Simulation summary

Mn on the Si site at the coincidence interface between tetragonal WSi2(110) and Ti-terminated TiN(111), interfacial solute density of one atom per 0.71 nm², 4:9 surface cells in coincidence at 0.2°, TiN side strained by 1.2% and 0.4% | PBEsol (remark: the same calculation in r2SCAN missed its lab check; an idealized interface, with no sites tried inside the TiN; the conductor would break within itself first) | Rice-Wang embrittlement energy per solute atom, signed negative for embrittlers and positive for cohesion enhancers, solute ending up on the WSi2 fracture surface: -0.95 eV
C interstitial near the amorphous HfO2/amorphous InGaZn4O7 interface, 1.1 Å into the amorphous InGaZn4O7 from interface 2, bonded to 3 O at charge +4, bonded to 1 In + 2 O at charge 0 | HSE06 (remark: one site in one model; one charge is only metastable; not converged with the cell's size; an unsure charge correction; its depth differs with its charge; this method missed its lab check) | ε(+4/+3) − E_VBM, a-InGaZn4O7: 4.41 eV | separation between the amorphous InGaZn4O7 conduction-band edge and the +4/+3 trap level, EC − Et: -1.94 eV | ε(+4/+3) − E_VBM, a-HfO2: 4.43 eV | separation between the amorphous HfO2 conduction-band edge and the +4/+3 trap level, EC − Et: 1.12 eV
Ru substituting for Al at the coincidence interface of Al3Sc(111) with Ru(0001), solute coverage 1 atom per 0.87 nm², 3:13 coincidence cell, 16.1° rotation, Ru strained 2.7% and 2.7% | RPBE (remark: the same calculation in r2SCAN missed its lab check; an idealized interface, with no sites tried inside the Ru; the conductor would break within itself first) | Rice-Wang embrittlement energy per solute atom, signed negative for embrittlers and positive for cohesion enhancers, solute ending up on the Al3Sc fracture surface: 0.39 eV
low-cristobalite SiO2(101) (single-silanol coverage: 4.9 nm⁻²), band of the Hf-O stretch of OH bonded to Hf (one mode per cell) at the reacting site before the step Hf-O-H* + Hf(NMe2)4 → Hf-O-Hf(NMe2)3* + HNMe2 (earlier: HfCl4 binds at O-H and loses Cl as HCl, then H2O replaces the grafted group's Cl with OH, releasing HCl (three times)), lateral cell size 1.6 nm² | rev-vdW-DF2 (remark: such values missed their lab check in r2SCAN+rVV10; less sure, as it couples to atoms that were held) | harmonic frequency ω: 685 cm^-1
2H-tungsten disulphide, interstitial H atom adjacent to a missing W atom, 2H polytype, at the measured lattice, charge -2, Cs symmetry, local vibrational mode: the 3rd highest of 3, a bend or wag of H across its bond to S | r2SCAN | proportion of the vibrational mode's kinetic energy localised on the hydrogen of the defect: 0.96 | normalized kinetic energy distribution (KED) weight in the mode for a neighboring S atom 1.35 Å away from the defect's H: 0.03 | vibration angle of the defect's H atom with respect to the c-axis: 89 deg
beta-gallia in C2/m, Mg replacing Ga adjacent to Cl replacing O, charge +1, spin 1/2, on the O site with 3 Ga at a mean 1.91 Å and the Ga site with 6 O at a mean 2.00 Å, about C1 symmetry, nucleus: Ga with 4 O at 1.81 to 1.92 Å, 1.92 Å from the atom with the most spin | HSE06 (remark: the isotropic part lacks core polarization) | Fermi contact term for ⁶⁹Ga: -78.8 MHz | ⁶⁹Ga anisotropic hyperfine parameter b (A∥ = a + 2b): 2.24 MHz
reaction Rh(C2H4)2(acac)(g) + 47/4 O2(g) → Rh(s) + 9 CO2(g) + 15/2 H2O(g), acac: acetylacetonate | rev-vdW-DF2 (remark: this method missed its lab check, putting depositions too far uphill) | electronic energy change of the reaction, ΔE: -49.23 eV | Gibbs free energy of reaction at 200 °C and 1 bar partial pressure of each gas: -51.22 eV | Gibbs free energy of reaction at 300 °C and 1 bar partial pressure of each gas: -51.68 eV | Gibbs free energy of reaction at 400 °C and 1 bar partial pressure of each gas: -52.15 eV
alpha-aluminium oxide in R-3c, Li replacing Al, M_tot = 2 μ_B at q = +2, M_tot = 1 μ_B at q = +1 | HSE06 (remark: the carrier changes its orbital on the way; from an extrapolated curve; such barriers missed their lab check, and real ones can be far lower) | classical barrier to hole trapping by the defect in charge state +1, from configuration-coordinate curves: 0.20 eV | hole capture barrier from Marcus theory (initial charge state +1): 0.21 eV
amorphous In2O3, O atom (bonded to 4 In; 3.51 Å from the defect) at an O vacancy holding two H (charge +2; as one H on metal and a hydroxyl; the missing O was bonded to 3 In; nearest metals In at 2.2 Å, In at 2.3 Å, In at 2.4 Å, In at 3.2 Å and In at 3.2 Å) | LAK on r²SCAN geometries (remark: such values missed their lab check; a learned potential made the glass) | NQCC C_Q for ¹⁷O: -2.51 MHz
am-Ta2O5 with a surface OH concentration of 4.7 per nm², Ta atom (in Cl3Ta; bonded to 3 Cl, and to 3 O of the surface) of the adsorbed product of the step O-H* + O-TaCl4* → (O)2TaCl3* + HCl (earlier: TaCl5 binds at O-H and loses Cl as HCl), adsorbate coverage of 0.79 per nm² | PBEsol ΔSCF on r²SCAN+rVV10 geometries (remark: not checked against measurements; one small patch, and a learned potential made the glass; the surface is metastable, as it has a lower form; the product may have lower forms; less sure for a transition metal in a compound) | Ta 4f7/2 core-level shift with respect to Ta bound to 5 Cl atoms in gaseous TaCl5: -3.18 eV
amorphous InGaZnO_x (In/Ga/Zn molar ratio 1/2/1), H atom (no metal; nearest O at 2.42 and 2.93 Å; H at 0.748 Å) at an O vacancy with two H 2.4 and 2.7 Å away (charge +1; as H2; the missing O was bonded to 1 In, 1 Ga and 1 Zn; the metals nearest to the vacant site are Ga at 2.0 Å, Zn at 2.0 Å, In at 2.9 Å, Ga at 3.1 Å and Ga at 3.2 Å) | r2SCAN (remark: not checked against measurements; a learned potential made the glass; this form is never the stable one in HSE06) | A_iso(¹H): 4.6 MHz | A_min(¹H) (hyperfine principal value of smallest magnitude): -1.3 MHz | principal ¹H hyperfine coupling constant of intermediate magnitude: 1.7 MHz | strongest principal hyperfine coupling to the hydrogen-1 nucleus: 13.4 MHz
elemental silver in Fm-3m, shear plane (001), shear direction [110], remaining stresses zero | r2SCAN | relative volume change at 1.4% shear strain: 0.0 % | relative volume change at 3.5% shear strain: 0.1 % | relative volume change at 7% shear strain: 0.4 % | relative volume change at 10.5% shear strain: 0.9 %
Nb5B6 in Cmmm, with the a axis shorter than b | r²SCAN+SOC (remark: not checked against measurements) | ballistic-limit conductance per cross-sectional area, current crossing the (001) plane: 0.561 ×10¹⁵ S/m² | ballistic-limit conductance per cross-sectional area, current crossing the (100) plane: 0.621 ×10¹⁵ S/m² | ballistic-limit conductance per cross-sectional area, current crossing the (010) plane: 0.576 ×10¹⁵ S/m² | ballistic-limit conductance per cross-sectional area, current crossing the (110) plane: 0.622 ×10¹⁵ S/m² | ballistic-limit conductance per cross-sectional area, current crossing the (101) plane: 0.579 ×10¹⁵ S/m² | ballistic-limit conductance per cross-sectional area, current crossing the (011) plane: 0.561 ×10¹⁵ S/m²
m-HfO2(-111) fluorinated to 18.3 F per nm², ligand transfer F* + SiH4 → H* + SiH3F, which hands H to a top Hf atom (originally bonded to 5 F and 3 O), lateral cell area of 1.31 nm² | transition-state theory on HSE06-D3(BJ)//r²SCAN+rVV10 (remark: r2SCAN+rVV10 missed its lab check on barriers; the products lie above the transition state; the starting site has a lower form; the surface is metastable, as it has a lower form) | log10 r (r in s⁻¹ per free site) from the gas phase at 1 Torr, 150 °C: -7.7 | log10 r (r in s⁻¹ per free site) from the gas phase at 1 Torr, 250 °C: -5.9 | log10 r (r in s⁻¹ per free site) from the gas phase at 1 Torr, 350 °C: -4.6 | lg(k/s⁻¹) at 150 °C, reactant already adsorbed: -1.8 | lg(k/s⁻¹) at 250 °C, reactant already adsorbed: 0.6 | lg(k/s⁻¹) at 350 °C, reactant already adsorbed: 2.3
amorphous InGaZnO_x (In/Ga/Zn molar ratio 2/1/2), O atom (bonded to 1 Ga and 2 Zn; 2.98 Å from the defect) at interstitial H (charge -1; as H on metal; nearest metals Ga at 1.7 Å, In at 1.8 Å, Zn at 3.0 Å, In at 3.0 Å and Zn at 3.1 Å) | r2SCAN (remark: not checked against measurements; a learned potential made the glass; usually not the lowest form at this charge; includes a lasting rearrangement of the glass; without the cell's charged background, about 0.2 eV higher per unit of positive charge; with the core hole its sign may differ) | initial-state contribution to the O 1s binding energy shift from the average over O atoms in the defect-free film: -0.01 eV | defect-induced initial-state shift in the O 1s binding energy of the same atom: -0.17 eV
4H-SiC(0001) surface with each topmost Si atom terminated by one H, band of the rock of CH3 bonded to Si (the 3rd highest in wavenumber of 3 such; one mode per cell) at the reacting site after the step Si-H* + SiMe3(NMe2) → Si-SiMe3* + HNMe2, lateral cell size 1.0 nm² | r²SCAN+rVV10 (remark: not checked against measurements; the product may have lower forms) | IR band intensity per simulation cell (electric field along the surface normal): 0.1 km/mol
amorphous InGaO_x (In/Ga = 1/5), Ga atom (bonded to 4 O; 1.91 Å from the defect) at an O vacancy (charge +2; the missing O was bonded to 3 Ga; nearest metals Ga at 1.9 Å, Ga at 1.9 Å, Ga at 2.0 Å, Ga at 3.5 Å and Ga at 3.6 Å) | r2SCAN (remark: not checked against measurements; a learned potential made the glass; without the cell's charged background, about 0.2 eV higher per unit of positive charge; with the core hole its sign may differ) | initial-state contribution to the Ga 1s binding energy shift from the average over Ga atoms in the defect-free film: -0.25 eV | defect-induced initial-state shift in the Ga 1s binding energy of the same atom: -0.18 eV
amorphous InGaO_x (In/Ga = 2/1), In atom (bonded to 6 O at 2.11 to 2.39 Å), melt-quench model no. 5, without defects | LAK on r²SCAN geometries (remark: such values missed their lab check, which had only other elements; a learned potential made the glass) | ¹¹⁵In quadrupolar coupling constant C_Q: -159 MHz
IrAl in Pm-3m, randomly distributed substitutional Si on Al sites, defect-to-lattice-site ratio 2.8:100, corresponding to 6% of the aluminum positions | PBEsol | density: 13.6 g/cm^3 | ΔV/V0 vs. the defect-free crystal with equal site count (uncertainty ≥ 0.5 percentage points): -0.1 %
indium(III) phosphide, interstitial H atom adjacent to N replacing P, charge 0, spin 1/2, about C3v symmetry, nucleus: P with 4 In at 2.55 Å, 2.55 Å from the atom with the most spin, mean of 3 alike | r²SCAN on HSE06 geometries | spin density integrated over the atom's Voronoi cell: 0.064 electrons
reaction Si3H8* → SiH3SiH2* + SiH3* on Si-terminated NiSi2(111) precovered with 1.7 PF3 per nm², simulation cell of 1.15 nm² in the surface plane | RPBE//rev-vdW-DF2 (remark: only an estimate, as no saddle converged; the reactant is unbound in this method, so this means little) | intrinsic activation energy of the surface step, from the adsorbed reactant: 1.05 eV
second intermediate for Si-N bond breaking in silicon nitride wet etching (cluster model SiF3-NHSi(NH2)3, aqueous, H2O attack assisted by H3PO4), 3 further explicit waters, etchant at 1 mol/L, associative path; at this point: adduct | B3LYP-D4/C-PCM | interatomic distance r(Si-N) for the bond to the departing group: 1.739 Å | length of the new Si-O bond: 1.676 Å | angle of the new bond relative to the bond to the leaving group: 125 deg
Ni2Al3 in P-3m1, interstitial N atom, lowest-energy site, N coordinated by 4 Al, host Ni atoms relaxed off their lattice sites | r2SCAN (remark: rough, from a coarse k-mesh) | relaxation volume ΔV_rel: 2.4 Å3
Mo(110)/amorphous Al2O3/Mo(110) with an excess of 6.2 O atoms nm⁻², O atom (bonded to 2 Al at 1.81 to 1.84 Å and 1 Mo at 2.16 Å; 2.7 Å from the defect's centre; 1.9 Å into the amorphous Al2O3 from the electrode's outer plane) at interstitial O (1.1 Å outside the electrode's outer plane) in a stack | r²SCAN ΔSCF (remark: atoms' shifts narrowly missed their lab check; one small model of the interface; the stack has a lower, rebuilt form; the oxide's binding energies are probably too high) | Fermi-level-referenced O 1s binding energy (calibrated with one measured line): 530.44 eV